DFT results

## Na<sub>2</sub>MgI<sub>4</sub> (space group Pnma)
hybrid DFT (HSE06) results
calculated band gap: 4.7 eV

## Yb<sub>2</sub>PtGe<sub>6</sub> (space group Amm2)
DFT (r2SCAN) results
calculated band gap: 0.0 eV

## GdRe4GeB (space group Cmmm)
DFT (r2SCAN) results
calculated band gap: 0.0 eV

## CrV<sub>2</sub>O<sub>4</sub> (space group P4<sub>1</sub>22)
r2SCAN+U results
calculated band gap: 1.0 eV